Simulation summary

HgBe₃Se₃Te (P3m1, no. 156); hybrid DFT (HSE06); volume 22.0 Å³ per atom